Simulation summary

Compound  Space group  System  Theory  Remark  Result
rhombohedral C₂CdNiO₆  No. 148  -2% biaxial strain in the (0001) plane  SevenNet-0 (machine-learned potential)  without LO-TO splitting  highest Γ-point phonon frequency 1358 cm-1
orthorhombic ordered Cd₀.₂₅Zn₀.₇₅Se₀.₂₅Te₀.₇₅  No. 38  -0.5% biaxial strain in the (010) plane  PBEsol+D3  -  calculated minimum direct energy gap 0.774 eV